DFT results

| formula | symmetry | theory | v<sub>L</sub> (polycrystal) [km s⁻¹] | speed of sound (shear waves, polycrystal) [km s⁻¹] | elastic Debye temperature θ<sub>D</sub> [K] | measured |
|---|---|---|---|---|---|---|
| rock-salt ZrN | - | PET-MAD-S 1.6 (machine-learned potential) | 7.327 | 4.289 | 615.7 | Debye temperature 515 K (B1, calorimetric, computed per mole of metal atoms, not per mole of all atoms, low-temperature specific heat) |
| In<sub>2</sub>Al<sub>3</sub>As<sub>4</sub>P | Imm2 | MACE-MPA-0 (machine-learned potential) | 5.047 | 2.643 | 301.3 | - |
| Cu<sub>2</sub>O | Pn-3m | DFT (LDA) | 4.842 | 0.854 | 126.8 | longitudinal speed of sound 4.5 km/s (single crystal), Debye temperature 188 K |
| B<sub>4</sub>AlSbAs<sub>4</sub> | Cm | PET-OMAD-S (machine-learned potential) | 6.343 | 3.785 | 494.3 | - |